Computed values

At the optPBE-vdW level, the (110) surface of HfTi2V2N5 [I4/mmm] (8.5 Å film) shows an electron work function of 3.16 eV.
According to PET-OMat-S (machine-learned potential), AlIn3PAsSb2 [Amm2] has an E_f of -0.16 eV atom⁻¹.
According to LDA, a trigonal Li2BaCaP2(11-20) slab [P-3m1, No. 164] (8.8 Å thick film) has a VBM depth below vacuum of 2.95 eV.
According to HSE12, an orthorhombic TiV2WN2(1 0 0) slab [Imm2, No. 44] (3.9 Å thick film) (remark: doubtful: it includes the strain energy of another functional's geometry) has a surface energy γ of 1.80 J m⁻².
According to r²SCAN+D3(BJ), monoclinic PdCuBr6 [C2/m, No. 12] has an a-axis lattice constant of 6.620 angstrom, a unit-cell parameter b of 10.59 angstrom, a c lattice constant of 6.312 angstrom, a density of 5.003 g/cm³, an average nearest-neighbor distance ⟨d_NN⟩ of 2.465 angstrom and an average distance between Cu and its 4 nearest neighbours of 2.443 angstrom.
At the r2SCAN level, Te on the Sb site (Te(Sb)) in monoclinic Sr4PSbI2 [P2/m, No. 10] (1-in-4 replacement) shows an a-axis lattice constant of 8.141 angstrom, a unit-cell parameter b of 4.663 angstrom, a c lattice constant of 8.267 angstrom, a mean dopant-site bond length (CN = 6) of 3.267 angstrom and a lattice volume change on a per-atom basis of -1.309 %.
At the HSE06 level, a rhombohedral Sc2ZrN2(11-20) slab [R-3m, No. 166] (6.4 Å thick film) shows an electron work function of 2.95 eV.
At the optB88-vdW level, Cs on the Ba site (Cs(Ba)) in hexagonal BaPd5 [P6/mmm, No. 191] (1-in-6 replacement) (remark: doubtful: it includes the strain energy of another functional's geometry) shows a ΔE_sub of 2.91 eV.
At the r2SCAN level, neutral antisite P on the Al sublattice (P(Al)) (site 2 of 3) in trigonal In3Al3PSb5 [P3m1, No. 156] (supercell size: 36 atoms, reference: pure elements) shows a formation enthalpy of 2.02 eV.
According to r2SCAN, Gd substituting for Mo (site 1 of 2) in MoN [P63/mmc] (1 in 16) has a N(E) within ~0.4 eV of E_F of 0.372 states/eV per atom, a degree of spin polarisation around E_F of -0.23 %, a net magnetic moment of the simulation cell (spin only) of 6.429 μB and a highest spin moment of any atom of 6.688 μB.
According to LDA, monoclinic Tl5BiTe4 [C2/m, No. 12] (remark: doubtful: it includes the strain energy of another functional's geometry) has an E_f of -0.17 eV atom⁻¹.
At the r2SCAN level, Ba2Pt2Al3 [C2/m] shows a N(E) within ~0.4 eV of E_F of 0.518 states/eV per atom, an arithmetic mean of the Voigt and Reuss shear moduli of 31.20 GPa, a Hill-averaged Young's modulus of 81.29 GPa, a ν_H of 0.302, a polycrystalline longitudinal sound velocity of 3.872 km s⁻¹ and an isotropic aggregate V_S of 2.060 km s⁻¹.
According to PBEsol, tetragonal Ta2WC3 [I4/mmm, No. 139] has a N(E) within ~0.2 eV of E_F of 0.371 states/eV per atom.
According to TASK, monoclinic K3ScF6 [C2/m, No. 12] has a calculated bandgap energy of 8.87 eV.
At the r2SCAN level, Y3PdCu2 [P4/mmm] shows a volume of 21.0 Å³ per atom.
According to AM05, Cd on the Zn site (Cd(Zn)) (site 7 of 7) in rhombohedral Zn7S4Te3 [R3m, No. 160] (1-in-21 replacement) has a calculated largest spacing between adjacent energy levels near the Fermi level of 0.281 eV and a calculated E_LUMO − E_HOMO of 0.281 eV.
At the r2SCAN level, tetragonal Tl2ZnSnSe4 [I-42m, No. 121] shows an a-axis lattice constant of 8.165 angstrom and a c lattice constant of 6.653 angstrom.
According to r2SCAN, monoclinic InAlS2 [C2/m, No. 12] has an a-axis lattice constant of 10.61 angstrom, a unit-cell parameter b of 5.791 angstrom and a c lattice constant of 6.660 angstrom.
According to HSE06, a neutral vacancy on the O sublattice (V(O)) (site 3 of 3) in tetragonal ScGeNbO6 [P4_2nm, No. 102] (supercell size: 36 atoms, reference: pure elements) (remark: doubtful: it includes the strain energy of another functional's geometry) has a formation enthalpy of 4.70 eV.
According to HSE06, a C40 VSi2(11-20) slab [P6_222, No. 180] (5.3 Å thick film) has an electron work function of 4.36 eV. Experiment gives VSi2 (P6222) a work function of 3.2 eV (298 K).
According to r2SCAN, the (101) surface of Sc5IrPt4 [P4/mmm] (12.8 Å film) (remark: doubtful) has a N(E) within ~0.2 eV of E_F of 0.483 states/eV per atom.
According to HSE06, a monoclinic In4PAs3(0 1 0) slab [Cm, No. 8] (10.7 Å thick film) has an E_vac − E_CBM of 3.95 eV.
At the PBEsol level, Ge on the Zn site (Ge(Zn)) in spinel ZnGa2O4 (1-in-4 replacement) shows a ΔE_sub of 2.29 eV.
At the r2SCAN level, Al on the Pt site (Al(Pt)) in A15 Ta3Pt (1-in-8 replacement) shows an a-axis lattice constant of 5.163 angstrom, a mean dopant-site bond length (CN = 12) of 2.846 angstrom and a lattice volume change on a per-atom basis of -0.009 %.